Task: estimate the r2SCAN meta-GGA result for zinc at the coincidence-lattice interface of molybdenum (110) with the aluminum-terminated (0001) face of α-phase Al2O3 (preferred site, area per solute 0.77 nm², surface cell ratio 11:4, relative rotation 7.1°, residual Al2O3 strain 2.4% / -3.9%) (remark: an idealized interface, with no sites tried inside the Al2O3).
Answer: shortest Zn-O distance from the solute 1.95 Å, shortest Zn-Mo distance from the solute 2.44 Å, shortest Zn-Al distance from the solute 2.49 Å, Bader charge of the Zn solute -0.08 e and Voronoi volume of the Zn solute 14.1 Å³